[r²SCAN+rVV10] α-cristobalite SiO2(101) with 4.9 single silanols per nm², surface O atom (bonded to H and Si, and to Ti of the adsorbate; 0.1 Å above the adsorbate-free surface's top heavy atom; one of 2 alike) beside intact adsorbed TiF4, coverage 0.61 per nm²: bond distance R(O–H) = 0.96 angstrom, bond distance R(O–Si) = 1.65 angstrom, length of the O-Ti bond to the adsorbed species = 2.33 angstrom
[r²SCAN+rVV10] α-Al2O3 (0001) (hydroxylated, bridging OH: 15.3 nm⁻²), O atom (in a molecule with no bond to the surface; bonded to H and C; accepting 2 H bonds from O, donating an H bond to O) of intact adsorbed EtOH, adsorbed at an areal density of 0.73/nm²: bond distance R(O–H) = 1.00 angstrom, bond distance R(O–C) = 1.42 angstrom, shortest H···acceptor distance among hydrogen bonds accepted from O = 1.96 angstrom, H-to-acceptor separation in the H bond donated to oxygen = 1.65 angstrom, height h above the top non-H atom of the adsorbate-free slab = 2.3 angstrom
[r²SCAN+rVV10] hydroxylated monoclinic HfO2(-111) surface (2.3 terminal OH/nm², 2.3 bridging OH/nm²), surface O atom (bonded to H and Hf, and to Al of the adsorbate; accepting an H bond from O; level with the adsorbate-free surface's top heavy atom) beside intact adsorbed AlMe2(OiPr), adsorbed at an areal density of 0.76/nm²: bond distance R(O–H) = 0.96 angstrom, bond distance R(O–Hf) = 2.15 angstrom, length of the O-Al bond to the adsorbed species = 1.88 angstrom, length of the hydrogen bond accepted from oxygen, measured between H and the acceptor = 2.02 angstrom
[r²SCAN+rVV10] non-crystalline InGaZnO4 carrying 6.9 OH per nm² of surface, surface O atom (bonded to H and In, and to Al of the adsorbate; 0.4 Å above the adsorbate-free surface's top heavy atom) beside the adsorbed product of the step O-AlMeCl* + H2O → O-AlCl(OH)* + CH4 (earlier: AlMe2Cl monomer binds at O-H and loses Me as CH4), adsorbed at an areal density of 0.86/nm² (remark: one small patch, and a learned potential made the glass; the surface is metastable, as it has a lower form; the product may have lower forms): bond distance R(O–H) = 0.96 angstrom, bond distance R(O–In) = 2.19 angstrom, length of the O-Al bond to the adsorbed species = 1.82 angstrom
[r²SCAN+rVV10] clean NiAl(110) surface, O atom (bonded to H and O) of intact adsorbed H2O2, adsorbed at an areal density of 1.08/nm² (remark: at best metastable, as a reacted form is lower): bond distance R(O–H) = 0.99 angstrom, bond length d(O-O) = 1.48 angstrom, height h above the top non-H atom of the adsorbate-free slab = 2.9 angstrom
[r²SCAN+rVV10] Si(100)-2×1 surface saturated with H–Si–Si–OH dimers, all oriented the same way within a row, O atom (in C2HF3O2; bonded to H and C) of reacted CF3COOH (inserted into a surface Si-Si bond), adsorbed at an areal density of 0.85/nm² (remark: other products may be lower): bond distance R(O–H) = 0.97 angstrom, bond distance R(O–C) = 1.40 angstrom, height h above the top non-H atom of the adsorbate-free slab = 0.1 angstrom
[r²SCAN+rVV10] Ir(111) with a quarter monolayer of O adsorbed at fcc hollows in a (2×2) pattern, surface O atom (bonded to H and 2 Ir; 0.4 Å above the adsorbate-free surface's top heavy atom) beside the adsorbed product of the step RuCp2 → C10H9Ru* + H* (RuCp2 dissociates at a C-H bond of a ring), adsorbed at an areal density of 0.98/nm² (remark: the product may have lower forms): bond distance R(O–H) = 0.99 angstrom, minimum bond distance r_min(O–Ir) = 2.12 angstrom, maximum O–Ir bond length = 2.16 angstrom
[r²SCAN+rVV10] hydroxylated monoclinic ZrO2(-111), with 4.5 bridging OH per nm², surface O atom (bonded to H and Zr, and to Hf of the adsorbate; 0.4 Å above the adsorbate-free surface's top heavy atom) beside the adsorbed product of the step O-H* + HfCl4 → O-HfCl3* + HCl, coverage 0.75 per nm² (remark: the product may have lower forms): bond distance R(O–H) = 0.96 angstrom, bond distance R(O–Zr) = 2.17 angstrom, length of the O-Hf bond to the adsorbed species = 2.06 angstrom
[r²SCAN+rVV10] OH-covered 4H-SiC (0001) face (one OH per topmost silicon atom), surface O atom (bonded to H and Si, and to Al of the adsorbate; donating an H bond to O; 0.1 Å above the adsorbate-free surface's top heavy atom) beside intact adsorbed AlMe2Cl, adsorbed at an areal density of 1.02/nm² (remark: an idealized termination): bond distance R(O–H) = 1.01 angstrom, bond distance R(O–Si) = 1.72 angstrom, length of the O-Al bond to the adsorbed species = 2.00 angstrom, H-to-acceptor separation in the H bond donated to oxygen = 1.70 angstrom
[r²SCAN+rVV10] bare NiSi(010), in the setting Pnma, whose b is the shortest axis, O atom (in OH; bonded to H, and to Si of the surface) of reacted CF3COOH (split into OH (on Si) and C2F3O (on Ni and Si)), coverage 0.89 per nm² (remark: the thin slab distorts; the surface is metastable, as it has a lower form; other products may be lower): bond distance R(O–H) = 0.97 angstrom, r(O_ads–Si_surf) = 1.64 angstrom, height h above the top non-H atom of the adsorbate-free slab = 1.6 angstrom
[r²SCAN+rVV10] gaseous ethanol (EtOH), O atom (bonded to H and C), molecule in vacuo: bond distance R(O–H) = 0.96 angstrom, bond distance R(O–C) = 1.43 angstrom
[r²SCAN+rVV10] pristine (010) facet of β-phase Ga2O3, surface O atom (bonded to H and 2 Ga; donating an H bond to O; 0.2 Å below the adsorbate-free surface's top heavy atom) beside reacted hexafluoroacetylacetone (enol) (split into C5HF6O2 (on Ga and O) and H (on O)), adsorbed at an areal density of 0.73/nm² (remark: the surface is metastable, as it has a lower form; other products may be lower): bond distance R(O–H) = 0.98 angstrom, minimum bond distance r_min(O–Ga) = 1.87 angstrom, maximum O–Ga bond length = 1.95 angstrom, H-to-acceptor separation in the H bond donated to oxygen = 1.69 angstrom